Computed values

In5KS8 in C2/m, no. 12
functional: r2SCAN meta-GGA
energy released on O2 uptake: 4.39 eV per molecule
relative mass taken up as O2 in the first step: 3.7 %

CuZnGaS3 in I212121
functional: r2SCAN meta-GGA
remark: the crystal is unstable
energy released on O2 uptake: 4.08 eV per molecule

monoclinic GaTlSe2, species: O2, start: crystal
functional: r2SCAN meta-GGA
energy released on O2 uptake: 4.26 eV per molecule
relative mass taken up as O2 in the first step: 5.6 %

TiMnN2 in Pna2_1, no. 33
functional: r2SCAN meta-GGA
remark: the crystal is unstable
energy released on O2 uptake: 8.79 eV per molecule

AcNiO3 in Pm-3m
functional: r2SCAN meta-GGA
energy released on O2 uptake: 0.00 eV per molecule
relative mass taken up as O2 in the first step: 0.0 %